Calculated properties

Within rev-vdW-DF2, NH₂ on the hfac-covered Ir(211) surface (1.6 hfac nm⁻²) (1.82 nm² cell, hfac: hexafluoroacetylacetonate) is found to have a shortest bond from adsorbate N to surface Ir of 2.08 Å and a N-H bond length within the adsorbate of 1.02 Å.